r2SCAN+rVV10 shifted to the HSE06 gap predicts that tetragonal double perovskite Cs₂AgAuCl₆ has a refractive index at 589 nm of 1.63.
HSE06 gives a Ge vacancy (V_Ge) in Ti₃GeO₈ (space group C222, #21) (remark: further charges may be stable) a transition level above valence band (+2/+1) of 0.65 eV and a transition level below conduction band (+2/+1) of 3.32 eV.
r²SCAN predicts that LaPtCu (space group P6₃/mmc, #194) has a field gradient Vzz (Pt) of 24.1 ×10²¹ V/m² and a field gradient's asymmetry (Pt) of 0.00.
r²SCAN gives tetragonal Ba₂YCu₃O₆ a slowest magnon speed of 6.6 km/s.
r²SCAN gives Cu₂HgMnSe₄ (space group I4̄2m, #121) a field gradient's asymmetry (Se) of 0.01.
r²SCAN predicts that La₆RuPt₂ (space group P2₁/c, #14) has a field gradient Vzz (Pt) of -20.1 ×10²¹ V/m² and a field gradient's asymmetry (Pt) of 0.14.
r2SCAN+rVV10 predicts that BaGa2SiSe6 (space group P1) has a rms displacement at 298 K (Si, a) of 0.097 Å, a rms displacement at 298 K (Si, b) of 0.099 Å, a rms displacement at 298 K (Si, c) of 0.105 Å, a rms displacement at 298 K (Se, a) of 0.114 Å, a rms displacement at 298 K (Se, b) of 0.110 Å and a rms displacement at 298 K (Se, c) of 0.111 Å.
r²SCAN predicts that Li₃Ce₂USe₆ (space group C2/m, #12) has an other spins edge below the valence band top of 1.78 eV and an other spins edge above the conduction band bottom of 0.32 eV.
r2SCAN + spin-orbit coupling gives NbCrPt₂ (space group P4/mmm, #123) an orbital moments (spins along c, Cr) of 0.008 μB and an orbital moments (spins along a, Nb) of -0.010 μB.
r2SCAN with HSE06 band edges gives a C-for-O substitution (C_O) in CaAs₂O₆ (space group P3̄1m, #162) (remark: further charges may be stable) a transition level below conduction band (0/-1) of 1.32 eV.
r2SCAN+rVV10 predicts that Rb₄Pr₃BiS₈ (space group R3̄m, #166) (remark: 4f levels left out) has a theoretical band gap with spin-orbit coupling of 2.50 eV.
r2SCAN+rVV10 gives the 197Au Mössbauer parameters of BaAuAs₂ (space group Cmcm, #63) a quadrupole splitting (Au) of -0.40 mm/s, a field gradient Vzz (Au) of -3.79 ×10²¹ V/m² and a field gradient's asymmetry (Au) of 0.22.
r²SCAN predicts that Sr₂MgTaO₆ (space group Fm3̄m, #225) has a Curie temperature of 119 K.
r2SCAN+rVV10 and r2SCAN predicts that Sr3Sb2Te2S4 (space group R-3m) has a hole polaron mass of 2.8 m_e.
r2SCAN + spin-orbit coupling gives Rb₃Cd₂CrCl₉ (space group C2/m, #12) an orbital moments (spins along [0.39 0 1], Cr) of -0.010 μB.
r2SCAN + spin-orbit coupling predicts that hole carriers in Nb₂PdS₅ (space group C2/m, #12) (remark: The undoped crystal's own electrons and holes change the coefficient by 10 μV/K or more up to 10²¹ per cm³ at 300 K, up to 10²¹ at 600 K and up to 10²¹ at 900 K, and the second set's often at heavier doping and lower temperature too. Those values, of which some even have their sign reversed, hang on the overlap, and on giving electrons and holes the same relaxation time. r2SCAN can close a real gap) has a Seebeck coefficient at 900 K (doping 1e+21 per cm³) of 8 μV/K.
r2SCAN + spin-orbit coupling gives LaNb7O12 (space group P21/c) (remark: The undoped crystal's own electrons and holes change the coefficient by 10 μV/K or more up to 10¹⁹ per cm³ at 600 K and up to 10²⁰ at 900 K, and the second set's often at heavier doping and lower temperature too. Those values hang on the gap, and on giving electrons and holes the same relaxation time. r2SCAN usually makes a gap too narrow) a undoped Seebeck coefficient (third, 300 K) of -57 μV/K, a undoped Seebeck coefficient (third, 600 K) of -199 μV/K and a undoped Seebeck coefficient (third, 900 K) of -142 μV/K.
evGW0 predicts that RbAg2SbS4 (space group P3221) (on the r2SCAN+rVV10 structure) has a theoretical least direct gap of 2.44 eV.
r2SCAN+U predicts that AuNp(PO₄)₂ (space group P1̄, #2) has a field gradient Vzz (Au) of -33.7 ×10²¹ V/m², a field gradient's asymmetry (Au) of 0.18, a quadrupole coupling size (Au) of 446 MHz and a highest NQR line (Au) of 224 MHz.
r2SCAN with HSE06 band edges gives Ba on the La site (Ba_La) in Ba₂LaNbO₆ (space group C2/m, #12) a unpaired electrons (charge 0) of 1 and a unpaired electrons (charge -1) of 0.00.
r2SCAN with HSE06 band edges predicts that a C-for-Zr substitution (C_Zr) in polar orthorhombic zirconia (in the growth limit that most favours this defect) (remark: further charges may be stable) has a formation energy with Fermi level in mid gap of 1.98 eV.
r²SCAN predicts that TaFeRuIr (space group Pmmm, #47) has a field gradient Vzz (Ir) of 17.5 ×10²¹ V/m² and a field gradient's asymmetry (Ir) of 0.19.
r2SCAN + spin-orbit coupling gives VRuPt2 (space group Pmmn) an orbital moments (spins along c, Ru) of 0.034 μB, an orbital moments (spins along c, Pt) of 0.044 μB, an orbital moments (spins along b, Ru) of 0.055 μB and an orbital moments (spins along b, Pt) of 0.031 μB.
r2SCAN with HSE06 band edges predicts that a Cu interstitial defect (Cuᵢ) in LiAuF₄ (lithium tetrafluoroaurate) (space group C2/c, #15) (in the growth limit that most favours this defect) has a formation energy with Fermi level at valence band top (charge +1) of -0.17 eV.